Calculated properties

Formula & Space group & Theory & Remark & Result \\
\hline
PrScS$_{3}$ & Pnma & HSE & 4f levels left out & calculated bandgap 2.87 eV \\
BaF$_{4}$ & P2$_{1}$/m & HSE & - & calculated bandgap 3.13 eV \\
Sr$_{2}$InBiP & P2$_{1}$/m & r2SCAN+rVV10 & - & plasma energy 2.02 eV; rms band velocity at the Fermi level 3.52 ×10⁵ m/s; figure of merit ρ$_{0λ}$ 45.4 ×10⁻¹⁶ Ω m²; ħω_p,min 1.47 eV; ħω_p (max) 2.37 eV; resistivity–mean free path product along the best axis 32.7 ×10⁻¹⁶ Ω m² \\
Ba$_{6}$Te$_{5}$S & C2/m & r2SCAN+rVV10 & - & electric field gradient V$_{zz}$ at S 0.107 ×10²¹ V/m²; EFG asymmetry (S) 0.02; S quadrupolar coupling magnitude 0.180 MHz; highest ν$_{NQR}$(S) 0.090 MHz \\
Sr$_{2}$CePaO$_{6}$ & P2$_{1}$/c & r²SCAN & - & average volume per atom 16.4 Å³/atom \\
Li3SrCrN3 & R-3 & r²SCAN & - & calculated minimum vertical gap between the valence and conduction bands 0.45 eV \\
TaNiRhZn & F$\bar{4}$3m & r²SCAN & - & CIELAB lightness L* 76; a* value 2; b* -3; chroma (C*$_{ab}$) 4 \\
AcTiTaO$_{6}$ & C2 & r2SCAN + spin-orbit coupling & - & valence-band spin splitting 47 meV; spin splitting of the conduction band 1 meV \\